Calculated properties

[r2SCAN+rVV10] PSG with a cation fraction P/(P + Si) of 1/9 (model Si32P4O74), reaction Si-O + HF → Si-F + H-O of one molecule with one Si-O bond, at one 1.63 Å bond picked for a low transition state, with the attacked Si bonded to 4 O, and the leaving O to 2 Si at an angle of 127° to the bond, before the molecule comes (remark: the glass is a bond-switching model): Bader charge of the attacked Si = 3.27 e, Bader charge of the leaving O = -1.62 e
[r2SCAN+rVV10] amorphous SiO2 containing one OH for every six silicon atoms (simulated as Si36O75H6), reaction Si-OH + H2O → Si-OH + H2O of one molecule with one Si-OH bond, at one 1.62 Å bond picked as typical, with the attacked Si bonded to 4 O, and the leaving O to 1 H and 1 Si at an angle of 118° to the bond, with the molecule beside it, before it reacts (remark: the glass is a bond-switching model): Bader charge of the attacked Si = 3.26 e, Bader charge of the leaving O = -1.47 e, Bader charge of the molecule's O = -1.26 e, Bader charge of the transferred H = 0.66 e
[r2SCAN+rVV10] OSG (SiCOH) with two methyl groups per three Si atoms (modeled as Si27C18O45H54), reaction Si-O + H2S → Si-SH + H-O of one molecule with one Si-O bond, at one 1.64 Å bond picked for a low product, with the attacked Si bonded to 3 O and 1 C, and the leaving O to 2 Si at an angle of 134° to the bond, with the molecule beside it, before it reacts (remark: the glass is a bond-switching model): Bader charge of the attacked Si = 3.16 e, Bader charge of the leaving O = -1.64 e, Bader charge of the molecule's S = 0.02 e, Bader charge of the transferred H = 0.00 e
[r2SCAN+rVV10] organosilicate glass (SiCOH) with one methyl group to three Si (modelled as Si30C10O55H30), reaction Si-O + HF → Si-F + H-O of one molecule with one Si-O bond, at one 1.6 Å bond picked as typical, with the attacked Si bonded to 4 O, and the leaving O to 2 Si at an angle of 164° to the bond, in the product (remark: the glass is a bond-switching model): Bader charge of the attacked Si = 3.28 e, Bader charge of the leaving O = -1.44 e, Bader charge of the molecule's F = -0.86 e, Bader charge of the transferred H = 0.63 e
[r2SCAN+rVV10] a-SiOCN containing 11 at.% H (Si40O40N18C10H14 cell), reaction Si-O + H2O → Si-OH + H-O of one molecule with one Si-O bond, at one 1.63 Å bond picked as typical, with the attacked Si bonded to 2 O, 1 N and 1 C, and the leaving O to 2 Si at an angle of 126° to the bond, at the transition state (remark: the glass is a bond-switching model; the attacked bond doesn't fully break): Bader charge of the attacked Si = 3.08 e, Bader charge of the leaving O = -1.57 e, Bader charge of the molecule's O = -1.38 e, Bader charge of the transferred H = 0.66 e
[r2SCAN+rVV10] hydrogenated amorphous silicon carbonitride (a-SiCN:H, 39 at.% H, Si36N22C28H54 cell), reaction Si-CH3 + H2 → Si-H + CH4 of one molecule with one Si-CH3 bond, at one 1.88 Å bond picked as typical, with the attacked Si bonded to 4 C, and the leaving C to 3 H and 1 Si at angles of 107°, 113° and 115° to the bond, at the transition state (remark: the glass is a bond-switching model; other bonds change too): Bader charge of the attacked Si = 2.79 e, Bader charge of the leaving C = -0.49 e, Bader charge of the molecule's attacking H = -0.46 e, Bader charge of the transferred H = 0.09 e
[r2SCAN+rVV10] amorphous SiC:H with a hydrogen content of 42 at.% (simulation cell Si40C44H60), reaction Si-Si + HCl → Si-Cl + H-Si of one molecule with one Si-Si bond, at one 2.39 Å bond picked as typical, with the attacked Si bonded to 2 C and 2 Si, and the leaving Si to 1 H, 2 C and 1 Si at angles of 98°, 116° and 116° to the bond, before the molecule comes (remark: the glass is a bond-switching model): Bader charge of the attacked Si = 1.65 e, Bader charge of the leaving Si = 2.00 e
[r2SCAN+rVV10] glassy SiO_x at x = 1.75 (Si40O70 structural model), reaction Si-O + NH3 → Si-NH2 + H-O of one molecule with one Si-O bond, at one 1.63 Å bond picked for a low product, with the attacked Si bonded to 4 O, and the leaving O to 2 Si at an angle of 139° to the bond, at the transition state (remark: the glass is a bond-switching model): Bader charge of the attacked Si = 3.22 e, Bader charge of the leaving O = -1.54 e, Bader charge of the molecule's N = -1.52 e, Bader charge of the transferred H = 0.55 e
[r2SCAN+rVV10] hydrogenated amorphous silicon carbonitride (SiCN:H) with 21% H (modelled as Si46N32C26H28), reaction Si-H + HF → Si-F + H2 of one molecule with one Si-H bond, at one 1.49 Å bond picked for a low transition state, with the attacked Si bonded to 1 H, 1 N and 2 C, and the leaving H to 1 Si, before the molecule comes (remark: the glass is a bond-switching model): Bader charge of the attacked Si = 2.78 e, Bader charge of the leaving H = -0.68 e
[r2SCAN+rVV10] CH2-bridged OSG (SiCOH) with CH2 at 25% of the bridging sites (modeled as Si32C16O48H32), reaction Si-C + H2O → Si-OH + H-C of one molecule with one Si-C bond, at one 1.87 Å bond picked for a low product, with the attacked Si bonded to 2 O and 2 C, and the leaving C to 2 H and 2 Si at angles of 107°, 111° and 116° to the bond, in the product (remark: the glass is a bond-switching model): Bader charge of the attacked Si = 3.15 e, Bader charge of the leaving C = -0.80 e, Bader charge of the molecule's O = -1.47 e, Bader charge of the transferred H = 0.02 e
[r2SCAN+rVV10] amorphous Si3N4, reaction Si-N + HCl → Si-Cl + H-N of one molecule with one Si-N bond, at one 1.74 Å bond picked for a low transition state, with the attacked Si bonded to 4 N, and the leaving N to 3 Si at angles of 91° and 124° to the bond, before the molecule comes (remark: a learned potential made the glass): Bader charge of the attacked Si = 3.08 e, Bader charge of the leaving N = -2.32 e
[r2SCAN+rVV10] amorphous phase of Si2N2O, reaction Si-N + H2O → Si-OH + H-N of one molecule with one Si-N bond, at one 1.79 Å bond picked for a low transition state, with the attacked Si bonded to 4 N, and the leaving N to 3 Si at angles of 93° and 156° to the bond, before the molecule comes (remark: a learned potential made the glass): Bader charge of the attacked Si = 3.08 e, Bader charge of the leaving N = -2.30 e
[r2SCAN+rVV10] amorphous phase of SiO2, reaction Si-O + CH3OH → Si-OCH3 + H-O of one molecule with one Si-O bond, at one 1.62 Å bond picked as typical, with the attacked Si bonded to 4 O, and the leaving O to 2 Si at an angle of 142° to the bond, at the transition state (remark: a learned potential made the glass): Bader charge of the attacked Si = 3.25 e, Bader charge of the leaving O = -1.53 e, Bader charge of the molecule's O = -1.35 e, Bader charge of the transferred H = 0.64 e
[r2SCAN+rVV10] amorphous phase of Hf2Si2O5N2, reaction Si-N + NH3 → Si-NH2 + H-N of one molecule with one Si-N bond, at one 1.78 Å bond picked for a low transition state and for a low product, with the attacked Si bonded to 3 O and 1 N, and the leaving N to 3 Si at angles of 116° and 120° to the bond, with the molecule beside it, before it reacts (remark: a learned potential made the glass): Bader charge of the attacked Si = 3.21 e, Bader charge of the leaving N = -2.28 e, Bader charge of the molecule's N = -1.38 e, Bader charge of the transferred H = 0.44 e
[r2SCAN+rVV10] amorphous ZrSiO4, reaction Si-O + H2O → Si-OH + H-O of one molecule with one Si-O bond, at one 1.62 Å bond picked for a low product, with the attacked Si bonded to 4 O, and the leaving O to 1 Si and 2 Zr at angles of 90° and 171° to the bond, in the product (remark: a learned potential made the glass; other bonds change too; the attacked bond doesn't fully break): Bader charge of the attacked Si = 3.24 e, Bader charge of the leaving O = -1.47 e, Bader charge of the molecule's O = -1.43 e, Bader charge of the transferred H = 0.68 e
[r2SCAN+rVV10] Si42C10O64 model of amorphous silicon oxycarbide containing 9 at.% carbon and no hydrogen, reaction Si-O + HCl → Si-Cl + H-O of one molecule with one Si-O bond, at one 1.66 Å bond picked as typical, with the attacked Si bonded to 3 O and 1 C, and the leaving O to 2 Si at an angle of 129° to the bond, with the molecule beside it, before it reacts (remark: the glass is a bond-switching model): Bader charge of the attacked Si = 3.14 e, Bader charge of the leaving O = -1.63 e, Bader charge of the molecule's Cl = -0.35 e, Bader charge of the transferred H = 0.36 e
[r2SCAN+rVV10] amorphous Na2Si2O5, reaction Si-O + H2O → Si-OH + H-O of one molecule with one Si-O bond, at one 1.58 Å bond picked as typical, with the attacked Si bonded to 4 O, and the leaving O to 1 Si and 3 Na at angles of 92°, 108° and 132° to the bond, with the molecule beside it, before it reacts (remark: a learned potential made the glass; other bonds change too): Bader charge of the attacked Si = 3.24 e, Bader charge of the leaving O = -1.62 e, Bader charge of the molecule's O = -1.32 e, Bader charge of the transferred H = 0.58 e
[r2SCAN+rVV10] a-Si:H (10% H, H12Si108 cell), reaction Si-Si + H2O → Si-OH + H-Si of one molecule with one Si-Si bond, at one 2.37 Å bond picked as typical, with the attacked Si bonded to 4 Si, and the leaving Si to 4 Si at angles of 90°, 96° and 116° to the bond, with the molecule beside it, before it reacts (remark: a learned potential made the glass): Bader charge of the attacked Si = -0.04 e, Bader charge of the leaving Si = -0.06 e, Bader charge of the molecule's O = -1.30 e, Bader charge of the transferred H = 0.59 e
[r2SCAN+rVV10] low-k organosilicate glass (SiCOH) with a 1:1 CH3:Si ratio (Si22C22O33H66 supercell), reaction Si-CH3 + H2O → Si-OH + CH4 of one molecule with one Si-CH3 bond, at one 1.84 Å bond picked as typical, with the attacked Si bonded to 3 O and 1 C, and the leaving C to 3 H and 1 Si at angles of 109°, 111° and 113° to the bond, in the product (remark: the glass is a bond-switching model): Bader charge of the attacked Si = 3.25 e, Bader charge of the molecule's O = -1.45 e
[r2SCAN+rVV10] amorphous phase of HfSiO4, reaction Si-O + H2 → Si-H + H-O of one molecule with one Si-O bond, at one 1.61 Å bond picked as typical, with the attacked Si bonded to 4 O, and the leaving O to 2 Si at an angle of 136° to the bond, before the molecule comes (remark: a learned potential made the glass): Bader charge of the attacked Si = 3.23 e, Bader charge of the leaving O = -1.63 e
[r2SCAN+rVV10] silicon-rich amorphous SiN:H containing 13 at.% hydrogen (modeled as Si52N56H16), reaction Si-H + HF → Si-F + H2 of one molecule with one Si-H bond, at one 1.48 Å bond picked as typical, with the attacked Si bonded to 1 H and 3 N, and the leaving H to 1 Si, at the transition state (remark: the glass is a bond-switching model): Bader charge of the attacked Si = 3.04 e, Bader charge of the leaving H = -0.54 e, Bader charge of the molecule's F = -0.78 e, Bader charge of the transferred H = 0.51 e
[r2SCAN+rVV10] amorphous SiN:H containing 20 at.% hydrogen (modeled as Si44N62H26), reaction Si-N + H2S → Si-SH + H-N of one molecule with one Si-N bond, at one 1.79 Å bond picked for a low transition state, for a low product and as typical, with the attacked Si bonded to 1 H and 3 N, and the leaving N to 1 H and 2 Si at angles of 109° and 136° to the bond, before the molecule comes (remark: the glass is a bond-switching model): Bader charge of the attacked Si = 3.00 e, Bader charge of the leaving N = -1.95 e
[r2SCAN+rVV10] a-SiBCN containing 8 at.% H (Si28B24N54C8H10 cell), reaction Si-C + H2O → Si-OH + H-C of one molecule with one Si-C bond, at one 2.01 Å bond picked as typical, with the attacked Si bonded to 2 N and 2 C, and the leaving C to 4 Si at angles of 91°, 115° and 117° to the bond, with the molecule beside it, before it reacts (remark: the glass is a bond-switching model): Bader charge of the attacked Si = 2.95 e, Bader charge of the leaving C = -2.59 e, Bader charge of the molecule's O = -1.45 e, Bader charge of the transferred H = 0.62 e